{"formula": "4H-SiC", "case": "As at the C position, 4H structure, h site of the C sublattice, defect charge +1, 1 × 10^20 defects per cm³, scattering by free carriers omitted, mean over directions", "xc": "r2SCAN + T-matrix and Boltzmann transport", "remark": "this method missed its lab check on dopants that give free carriers; the defect's scattering is probably a little low", "lattice thermal conductivity at 200 K [W/(m K)]": 309, "lattice thermal conductivity at 400 K [W/(m K)]": 136, "lattice thermal conductivity at 600 K [W/(m K)]": 92.9}